{"formula": "tetragonal Eu2H2IBr", "sg": "P4mm", "xc": "r2SCAN+rVV10", "magnetisation [T]": 1.22}
{"formula": "monoclinic FeP2O7", "sg": "P2_1/m", "xc": "r2SCAN+U", "magnetisation [T]": 0.50, "spin polarisation at Fermi level [%]": -100}
{"formula": "Ga-1212 Sr2EuCu2GaO7", "xc": "r2SCAN+U", "magnetisation [T]": 0.41}
{"formula": "tetragonal manganese orthovanadate", "sg": "I-4", "xc": "r2SCAN+U", "magnetisation [T]": 0.12}
{"formula": "Tl4CeY3S8", "sg": "R-3m", "xc": "r2SCAN+rVV10", "magnetisation [T]": 0.028}
{"formula": "monoclinic Ca8Sn2Ge", "sg": "C2/m", "xc": "r²SCAN", "magnetisation [T]": 0.091, "spin polarisation at Fermi level [%]": 53}
{"formula": "orthorhombic Y3ScGa2", "sg": "Ibam", "xc": "r²SCAN", "magnetisation [T]": 0.18, "spin polarisation at Fermi level [%]": 69}
{"formula": "tetragonal PdTaF6", "sg": "I4/mmm", "xc": "r²SCAN", "magnetisation [T]": 0.072}
{"formula": "rhombohedral Ca3Ni8Sn", "sg": "R3m", "xc": "r²SCAN", "magnetisation [T]": 0.080, "spin polarisation at Fermi level [%]": -17}
{"formula": "monoclinic Sc2CuSi2", "sg": "C2/m", "xc": "r²SCAN", "magnetisation [T]": 0.059, "spin polarisation at Fermi level [%]": -36}
{"formula": "AgMnSe2", "sg": "R3m", "xc": "r²SCAN", "magnetisation [T]": 0.53, "spin polarisation at Fermi level [%]": 100}
{"formula": "orthorhombic cobalt digermanide", "sg": "Pnnm", "xc": "r²SCAN", "magnetisation [T]": 0.24, "spin polarisation at Fermi level [%]": 26}